PBE+D3(BJ) run on HfVS4 (P2/m) finished: heat of formation = -1.27 eV per atom
LDA run on In5GaAsN5 (Cm) finished: heat of formation = -0.29 eV per atom
LDA run on Ti3Cr3S (Cm) finished: heat of formation = -0.21 eV per atom
PBE run on CaMg (Cmmm) finished: heat of formation = -0.05 eV per atom
r2SCAN run on Tl2Ga2SeTeS2 (Pma2) (remark: doubtful: it includes the strain energy of another functional's geometry) finished: heat of formation = -0.62 eV per atom
PBE+D3(BJ) run on InGaSeTe (R3m) finished: heat of formation = -0.39 eV per atom
PBEsol run on Sc5AlN6 (P31m) finished: heat of formation = -1.82 eV per atom
PBEsol run on ZrCuSiAs (P4/nmm) finished: heat of formation = -0.69 eV per atom
SCAN run on GaAlAs2 (Pmn2_1) (remark: doubtful: it includes the strain energy of another functional's geometry) finished: heat of formation = -0.49 eV per atom
MS2 run on Cs2Pd3Se4 (Fmmm) (remark: doubtful: it includes the strain energy of another functional's geometry) finished: heat of formation = -0.78 eV per atom
PBE run on InSc2AlO6 (Cm) finished: heat of formation = -2.82 eV per atom
r2SCAN+D3(BJ) run on spinel ZnGa2O4 (Fd-3m) finished: heat of formation = -2.04 eV per atom
revPBE+D3(BJ) run on Ba3SrH6N2Se12 (P-6) (remark: doubtful: it includes the strain energy of another functional's geometry) finished: heat of formation = -0.45 eV per atom
MS2 run on YAl3F12 (Im-3m) (remark: doubtful: it includes the strain energy of another functional's geometry) finished: heat of formation = -3.53 eV per atom
SCAN run on Sn2GeSe6 (C2/m) (remark: doubtful: it includes the strain energy of another functional's geometry) finished: heat of formation = -0.25 eV per atom
PBE run on tetragonal WSi2 (I4/mmm) finished: heat of formation = -0.34 eV per atom; vs lab value: formation enthalpy -92 kJ/mol (MoSi2-type, C11b, 298 K)
PBE+D3(BJ) run on Au2InSb (P2_1/m) (remark: doubtful: it includes the strain energy of another functional's geometry) finished: heat of formation = -0.10 eV per atom
PW91 run on NiCo2Ge2 (P3m1) (remark: doubtful: it includes the strain energy of another functional's geometry) finished: heat of formation = -0.04 eV per atom
PBEsol run on Li4AlTaO6 (Amm2) finished: heat of formation = -2.54 eV per atom
SevenNet-l3i5 (machine-learned potential) run on Mg3Zn2O5 (C2/m) finished: heat of formation = -2.15 eV per atom
r2SCAN run on HfSiC2 (R3m) (remark: doubtful) finished: heat of formation = -0.17 eV per atom
PW91 run on RuPdZnPb (P4mm) (remark: doubtful: it includes the strain energy of another functional's geometry) finished: heat of formation = 0.06 eV per atom
LDA run on V4MoWO16 (C2) finished: heat of formation = -2.47 eV per atom
PET-OMAD-S (machine-learned potential) run on Hf2Zr3C2N3 (Immm) finished: heat of formation = -1.62 eV per atom
PBE+D3(BJ) run on P2S3 (C2/m) finished: heat of formation = -0.15 eV per atom; vs lab value: P2S3 (phase not stated): formation enthalpy -19.2 kcal/mol (298 K)
PET-OMAD-S+D3(BJ) (machine-learned potential) run on AlIn3As2Sb2 (Fmm2) finished: heat of formation = -0.07 eV per atom
r2SCAN run on Nb2O5 (Pbam) finished: heat of formation = -2.80 eV per atom; vs lab value: Nb2O5 (α, P2/m): formation enthalpy -2.8162 eV/atom (298 K)
PET-OMAD-S (machine-learned potential) run on Cd2Zn2Te3Se (R3m) finished: heat of formation = -0.43 eV per atom
r2SCAN run on Pd4TeSe7 (R3) finished: heat of formation = -0.28 eV per atom
PET-OMAD-S (machine-learned potential) run on ScAuSi (P-6m2) finished: heat of formation = -0.84 eV per atom
PET-OMat-S (machine-learned potential) run on RhCo2 (P3m1) finished: heat of formation = 0.05 eV per atom
vdW-DF-C09 run on La7Sc (P-6m2) (remark: doubtful: it includes the strain energy of another functional's geometry) finished: heat of formation = 0.08 eV per atom